Q: What does linear response in PBEsol give for Zr2PdH2 (space group I4/mmm)?
A: The electron-phonon coupling constant λ is 0.62.